[rev-vdW-DF2//r²SCAN+rVV10] a-SiO2 (4.1 OH/nm²), reaction Ru(tmm)(CO)3 → Ru(tmm)(CO)2* + CO (Ru(tmm)(CO)3 = tricarbonyl(trimethylenemethane)ruthenium) at a full inhibitor layer of trimethoxy(propyl)silane (bound by Si(nPr)(OMe)3 + H* → SiC5H13O2* + CH4O; 2.8 per nm²), 1.45 nm² supercell (remark: not checked against measurements; a structure isn't fully relaxed; from a constrained structure, not a true saddle; one patch of a glass that a learned potential made; the slab has a lower form): apparent barrier (transition state vs. separated reactants) = 6.32 eV, activation barrier relative to the adsorbed state = 6.72 eV, E_TS(inhibited) − E_TS(uninhibited), each at its best site = 5.23 eV
[r²SCAN+rVV10] bare (0001) face of ruthenium, reaction HfCp(NMe2)3 → Hf(C5H5)(NMe2)2* + NMe2* (HfCp(NMe2)3 = (cyclopentadienyl)tris(dimethylamido)hafnium) at a full inhibitor layer of acetic acid (bound by AcOH → C2H3O2* + ½ H2; 7.6 per nm²), 1.57 nm² supercell (remark: not checked against measurements; a structure isn't fully relaxed; a surface atom is drawn up, over an unknown barrier; from a constrained structure, not a true saddle): apparent barrier (transition state vs. separated reactants) = 6.68 eV, activation barrier relative to the adsorbed state = 7.28 eV, E_TS(inhibited) − E_TS(uninhibited), each at its best site = 9.17 eV
[rev-vdW-DF2//r²SCAN+rVV10] a-Si3N4 with 4.3 NH2/nm² and 4.3 NH/nm², reaction [C2H3O2]* + Mo(CO)6 → [C2H3O2]Mo(CO)5* + CO at a full inhibitor layer of acetic acid (bound by AcOH + NH2* → C2H3O2* + NH3; 4.3 per nm²), 1.16 nm² supercell (remark: not checked against measurements; its edge-sharing tetrahedra may be unusually reactive; one patch of a glass that a learned potential made; the slab has a lower form): apparent barrier (transition state vs. separated reactants) = 0.88 eV, activation barrier relative to the adsorbed state = 1.39 eV, reaction energy from the separated reactants to the adsorbed products = 0.61 eV, reaction energy between isolated reactants and isolated products = 0.35 eV
[r²SCAN+rVV10] bare (110) face of tungsten, reaction Hf(NMe2)4 → C8H23HfN4* + H* (by C-H scission; Hf(NMe2)4 = tetrakis(dimethylamido)hafnium) at a full inhibitor layer of C6H6 (bound by C6H6 → C6H5* + ½ H2; 2.7 per nm²), less one molecule per cell,, 1.48 nm² supercell (remark: not checked against measurements): apparent barrier (transition state vs. separated reactants) = -0.69 eV, activation barrier relative to the adsorbed state = 0.63 eV, E_TS(inhibited) − E_TS(uninhibited), each at its best site = 2.93 eV, reaction energy from the separated reactants to the adsorbed products = -1.97 eV
[r²SCAN+rVV10] a-Al2O3 (7.2 OH/nm²), reaction O-[C3H7Cl2Si]* + MoCl5 → O-MoCl4* + [C3H7Cl2Si]Cl at a full inhibitor layer of trichloro(propyl)silane (bound by Si(nPr)Cl3 + H* → SiC3H7Cl2* + HCl; 2.7 per nm²), 1.11 nm² supercell (remark: not checked against measurements; one patch of a glass that a learned potential made; the slab has a lower form): apparent barrier (transition state vs. separated reactants) = 0.80 eV, activation barrier relative to the adsorbed state = 1.63 eV, reaction energy from the separated reactants to the adsorbed products = -0.28 eV, reaction energy between isolated reactants and isolated products = -0.15 eV
[rev-vdW-DF2//r²SCAN+rVV10] bare (111) face of copper, reaction [C6H6N]* + RuCp2 → C5H5* + [C6H6N]Ru(C5H5) (RuCp2 = bis(cyclopentadienyl)ruthenium) at a full inhibitor layer of aniline (bound by aniline → C6H6N* + ½ H2; 5.4 per nm²), 1.48 nm² supercell (remark: not checked against measurements; a higher saddle may lie on the way; a surface atom is drawn up, over an unknown barrier; an inhibitor lifts off the surface, over an unknown barrier; from a constrained structure, not a true saddle; includes a rearrangement of the surface; the products lie above the transition state; the top may be a constrained point on the way into the layer): apparent barrier (transition state vs. separated reactants) = 3.00 eV
[ωB97M-V//r²SCAN+rVV10] a-HfO2 (6.7 OH/nm²), reaction HfCl4 → HfCl3* + Cl* at a full inhibitor layer of butylamine (bound by BuNH2 + OH* → C4H10N* + H2O; 4.2 per nm²), 1.19 nm² supercell (remark: not checked against measurements; from a constrained structure, not a true saddle; one patch of a glass that a learned potential made; other bonds change too): apparent barrier (transition state vs. separated reactants) = -1.80 eV, E_TS(inhibited) − E_TS(uninhibited), each at its best site = 0.75 eV
[optB88-vdW//r²SCAN+rVV10] bare TiN(100), reaction RuCp2 → C10H9Ru* + H* (by C-H scission, on the surface's metal atoms; RuCp2 = bis(cyclopentadienyl)ruthenium) at a full inhibitor layer of butanethiol (bound by BuSH → C4H9S* + ½ H2; 5.6 per nm²), 1.78 nm² cell (remark: not checked against measurements; from a constrained structure, not a true saddle; the inhibitors move aside, over an unknown barrier; the reference layer relaxed to a lower form): apparent barrier (transition state vs. separated reactants) = 5.42 eV, activation barrier relative to the adsorbed state = 5.99 eV, E_TS(inhibited) − E_TS(uninhibited), each at its best site = 4.74 eV